formula  space group  system  functional  isotropic ¹¹B hyperfine coupling a [MHz]  axial ¹¹B hyperfine coupling b (A∥ = a + 2b) [MHz]  quadrupole coupling eQVzz/h of ¹¹B [MHz]  net spin on the atom (in its Voronoi cell) [electrons]
boron nitride  F-43m, No. 216  point defect N_B, charge +1, spin 1/2, about C3v symmetry, nucleus: B with 4 N at 1.55 to 1.57 Å, 2.8 Å from the atom with the most spin, mean of 3 alike  PBEsol on HSE06 geometries  0.40  0.74  -0.08  0.000